LDA predicts that a neutral hydrogen interstitial defect ($\mathrm{H_{i}}$) in rutile-type O$_2$Zr (space group P4$_2$/mnm, no. 136) (24 atoms/cell) has a calculated largest eigenvalue gap in the neighborhood of the Fermi level of 3.575 eV and a calculated E$_{gap}$ (HOMO-LUMO) of 0.000 eV. In the lab, undoped O2Zr (phase not stated) shows a band gap of 6.0 eV (298 K).

MGGAC predicts that a neutral nitrogen vacancy defect ($\mathrm{v_{N}}$) (site 2 of 3) in anti-B-sesquioxide-type Mg$_3$N$_2$ (45 atoms/cell) has a calculated largest eigenvalue gap in the neighborhood of the Fermi level of 1.291 eV and a calculated E$_{gap}$ (HOMO-LUMO) of 0.385 eV. When undoped Mg3N2 (anti-bixbyite, Ia-3) is measured, the band gap is 2.8 eV.

PBEsol+D3(BJ) gives a sheet of PbCdBr2I2 (space group C2/m) (1 layer) (remark: doubtful) a harmonic mean of the directional hole effective masses of 0.911 m_e.

r²SCAN gives the Ge$_4$LaNi$_2$Y(110) surface (space group Amm2, no. 38) (7.4 Å thick) a surface energy per unit area of 1.27 J/m^2.

HSE gives the CdF$_6$K$_2$Na(100) surface (space group I4/m, no. 87) (12.0 Å thick) (remark: doubtful: the average over energy may be far from the value at the Fermi level itself, and can even change the other way) a density of states within about 0.2 eV of the Fermi energy of 0.819 states/eV per atom.

GGA-PBEsol gives Be substituting for Fe (next to 4 Fe and 4 Ga) in D03 Fe3Ga (space group Fm-3m) (1 in 24) an a-axis length of 5.655 Å, an average bond length at the dopant site (8 nearest neighbors) of 2.438 Å and a lattice volume change on a per-atom basis of -0.681 %.

r²SCAN predicts that Ba$_2$CoGa$_4$Ni (space group P-1, no. 2) has a V/N of 21.8 A^3/atom.

HSE gives the Cd$_4$S$_3$Te(010) surface (space group Cm, no. 8) (10.6 Å thick) a mean distance to the closest neighbouring atom of 2.541 Å, a film thickness measured between the outermost atomic centers of 9.603 Å and a separation of the closest pair of atoms of 2.438 Å.

HSE gives Mn substituting for Ta in TaP (space group I41md) (25% Mn) (remark: doubtful: the moment doesn't fit the electron count, so bands are partly filled on this k-mesh) a calculated E$_{gap}$ (HOMO-LUMO) of 0.000 eV, a M$_{tot}$ per cell of 2.593 μ_B and a maximum local spin moment of 3.853 μ_B.

BEEF-vdW predicts that a neutral In vacancy in Ni8In2Bi (space group P4/mmm) (44-atom cell) has a density of states within about 0.4 eV of the Fermi energy of 1.043 states/eV per atom, a spin polarization around the Fermi energy of -18.20 %, a M$_{tot}$ per cell of 4.368 μ_B and a maximum local spin moment of 0.339 μ_B.

GGA-PBEsol gives Fe$_2$TaTi$_5$ (space group P-4m2, no. 115) a V/N of 14.5 A^3/atom.

MACE-MPA-0 (machine-learned potential) gives Al$_5$Pt$_4$Rh (space group P4/m, no. 83) (remark: doubtful: it relaxed to a cell whose proportions differ from the given one's by over 8%) a V/N of 14.4 A^3/atom.

optB88-vdW gives Ir$_4$NbSn$_7$ (space group Fd-3m, no. 227) (far configuration) (remark: doubtful: it includes the strain energy of another functional's geometry) a pair association energy (negative favors association) of 0.797 eV.

HSE predicts that a neutral barium vacancy defect ($\mathrm{v_{Ba}}$) in baryte (BaO$_4$S) (48 atoms/cell) has a calculated largest eigenvalue gap in the neighborhood of the Fermi level of 7.417 eV, a calculated E$_{gap}$ (HOMO-LUMO) of 0.200 eV, a M$_{tot}$ per cell of 2 μ_B and a maximum local spin moment of 0.254 μ_B.

HSE gives the F$_2$OPb$_2$(100) surface (space group P4$_2$/nmc, no. 137) (16.3 Å thick) a mean distance to the closest neighbouring atom of 2.318 Å, a film thickness measured between the outermost atomic centers of 16.50 Å and a separation of the closest pair of atoms of 2.219 Å.

TM gives substitutional niobium on the zirconium site ($\mathrm{Nb_{Zr}}$) in HfSi$_8$TiZr$_2$ (space group Amm2, no. 38) (1-in-8 replacement) (remark: doubtful: it includes the strain energy of another functional's geometry) a substitution energy of 0.78 eV.